* AB-type thermal ALD process (A = TiI4, B = SiH4) for TiSi2 on Si-terminated TiSi2(111) in the C54 structure, doses: 10 Pa for 2 s then 100 Pa for 10 s, with 5 s purges: a mean-field microkinetic model on RPBE//rev-vdW-DF2 (worse than guessing on published processes) (remark: this model missed its lab check; some by-products' volatility is assumed; saturation is unsure, as dense layers rebuild the surface; no growth of TiSi2; that may be false, as this functional puts deposition too far uphill) net areal density of Si atoms added per cycle at 100 °C 0.00 atoms/nm², net areal density of Ti atoms added per cycle at 100 °C 0.00 atoms/nm², net areal density of Si atoms added per cycle at 200 °C 0.00 atoms/nm², net areal density of Ti atoms added per cycle at 200 °C 0.00 atoms/nm², net areal density of Si atoms added per cycle at 300 °C 0.00 atoms/nm², net areal density of Ti atoms added per cycle at 300 °C 0.00 atoms/nm²